First-principles data

VSi2, (0001) film, about 8 Å thick; PBEsol; net magnetization: 0.21 μ_B/atom
Fe (Fm-3m), neutral H in an interstitial position, periodic cell with 27 atoms; PBEsol; greatest distance moved by any host atom: 0.045 angstrom